First-principles data

formula  space group  system  theory  remark  result
VNiSi  F-43m  -  GGA-PBE  -  lattice constant a 5.482 Å
thallium  -  (0001) thin film, film thickness ~14 Å  GGA-PBE  -  work function 3.49 eV
zinc metasilicate  C2/m  (001) facet, 22.1 Å slab  GGA-PBEsol  -  mean distance to the nearest neighbour 1.767 Å; distance between the film's outermost nuclei 20.77 Å; shortest distance between two atoms 1.654 Å
YScIn2N4  R3m  O substituting for N (next to 3 In and 3 Sc), 25% O  GGA-PBEsol  -  lattice constant a 3.326 Å; lattice constant c 33.95 Å; mean distance from the doped site to its 6 nearest neighbours 2.538 Å; change in volume per atom 7.168 %
Ba2CdAs2  Cmc21  (100) facet, 6.8 Å slab  GGA-PBEsol  -  surface energy 0.84 J/m2
ordered WS1.5Se0.5  Pm  isolated sheet, 2L  PBE+D3(BJ)  doubtful  electron affinity 3.63 eV
Sr2ZrTiO6  I4/m  Ca substituting for Sr, 1 in 6  AM05  doubtful: it includes the strain energy of another functional's geometry  substitution energy 0.36 eV
tin(IV) fluoride  I4/mmm  isolated sheet, 1 ML  r2SCAN+D3(BJ)  -  formation energy -2.54 eV/atom
ordered Cd0.5Zn0.5O  P3m1  (11-20) facet, 6.9 Å slab  WC  -  calculated smallest direct gap 0.881 eV
iron palladium  P63/mmc  neutral palladium vacancy, 36-atom simulation cell, Fe-rich chemical potentials  PET-OMat-S (machine-learned potential)  -  formation energy 1.78 eV
Cs2ClBr  R-3m  (10-10) surface, 5.9 Å film  GGA-PBE  -  calculated smallest direct gap 3.912 eV
MgCdZn2O4  I4/mmm  -  GGA-PBE  -  shear modulus (Hill average) 67.51 GPa; Young's modulus (Hill average) 174.4 GPa; highest zone-centre vibration of the computed cell 525.3 cm⁻¹
Zn2SeS  P3m1  Mg substituting for Zn (next to 3 S and 1 Se), 1 in 16  PBE0  -  calculated widest gap near the Fermi level 3.355 eV; calculated gap between filled and empty levels 3.355 eV
KAgSiO3  C2/c  (001) surface, 10.0 Å film  GGA-PBE  -  electron affinity 1.54 eV
PtSeTe  Cm  -  rev-vdW-DF2  doubtful: it includes the strain energy of another functional's geometry  formation energy -0.28 eV/atom
TiNbN2  P-6m2  (11-20) facet, 4.4 Å slab  GGA-PBE  -  density of states within about 0.2 eV of the Fermi level 0.620 states/eV per atom
WMo2S6  Cm  sheet, 2 layers  PBE+D3(BJ)  -  calculated smallest direct gap 1.174 eV
Ti2AuCuSi4  P-4m2  -  GGA-PBEsol  -  density of states within about 0.4 eV of the Fermi level 0.450 states/eV per atom
BP  -  (110) film, about 10 Å thick  WC  -  ionization energy 5.57 eV
WTiIr2O8  Immm  neutral oxygen vacancy (next to 1 Ir, 1 Ti and 1 W), supercell size: 24 atoms  r2SCAN meta-GGA  -  density of states within about 0.4 eV of the Fermi level 0.151 states/eV per atom
Pt6GeGa2  P-6  -  r2SCAN meta-GGA  -  density 16.54 g/cm³; mean distance to the nearest neighbour 2.491 Å; lattice constant a 6.596 Å; lattice constant c 3.685 Å; mean distance from Ga to its 9 nearest neighbours 2.594 Å
GeSi2  C2/m  -  GGA-PBE  -  formation energy 0.02 eV/atom
TaW2N3  P-6m2  -  GGA-PBE  -  lowest optical phonon at the zone centre (negative if imaginary) 96.01 cm⁻¹
Tl2WCl6  Fm-3m  neutral antisite tungsten on the thallium sublattice, supercell size: 36 atoms, reference: pure elements  PET-OMat-S (machine-learned potential)  -  formation energy 8.13 eV